DFT results

Compound & Symmetry & System & Method & Remark & Result \\
\hline
K4Ag2AsP & Amm2 & 1 + 1 superlattice & HSE06 & - & calculated band gap E$_{g}$ 1.64 eV \\
YCl & - & sheet, bilayer, 0° twist, Cl atop Y & vdW-DF2 & - & interlayer binding energy of the bilayer 0.295 J/m^2 \\
HfZrS$_{2}$Se$_{2}$ & P3m1 & superlattice, 2/2 stacking & PBE+D3(BJ) & - & calculated band gap E$_{g}$ 0.43 eV \\
anti-Ruddlesden-Popper Ca$_{4}$P$_{2}$O & - & - & PBEsol & - & cell volume per atom 21.2 Å³/atom \\
Cu$_{6}$PdRhN$_{2}$ & P4/mmm & superlattice, 1/1 stacking & LDA & - & calculated band gap E$_{g}$ 0.00 eV \\
GaTe & - & sheet & r²SCAN+rVV10 & - & conduction band minimum below the vacuum level 3.77 eV \\
ZnCdHg$_{2}$S$_{4}$ & Pm & superlattice, 3/3 stacking & PBE0@PBE & doubtful: differences from other cells or methods may come from unequal k-meshes, smearings or other settings & calculated band gap E$_{g}$ 2.03 eV \\
BaSrMoWO$_{6}$ & P4mm & superlattice, 1/1 stacking & PBEsol & - & heat of formation -2.51 eV per atom \\
TaVCN & Pmn21 & 1 + 1 superlattice & PBEsol & - & average distance d$_{avg}$ from C to the 6 nearest atoms 2.157 Å \\
MgZnSn$_{2}$Se$_{4}$ & Pm & superlattice, 2/2 stacking & PBEsol & - & electron effective mass m* 0.29 m0 \\
NiPtFe$_{2}$ & P4/mmm & superlattice, 2/2 stacking & PBE & doubtful & total magnetic moment per atom 1.65 μB per atom \\
SnSTe & - & sheet, two layers, parallel, Te over S & optB86b-vdW & doubtful & electron work function 5.65 eV \\